Simulation summary

interstitial H near the interface of amorphous HfO2 on amorphous In3GaZn2O8, 0.1 Å into the amorphous HfO2 from interface 2, bonded to 1 O at charge +1, bonded to 1 Hf + 1 In at charge -1 | r²SCAN (remark: one site in one model; one charge is only metastable; the same calculation in HSE06 missed its lab check) | transition level above valence band of amorphous In3GaZn2O8 (+1/0): 4.32 eV
V_O near the a-Al2O3/a-In3GaZn2O8 interface, 5.2 Å into the amorphous In3GaZn2O8 from interface 2, at a site bonded to 2 In + 2 Zn | TASK (remark: one site in one model; the glass itself may hold the carrier; a lower structure may be missing; the same calculation in HSE06 missed its lab check) | transition level above valence band of amorphous In3GaZn2O8 (+2/0): 1.48 eV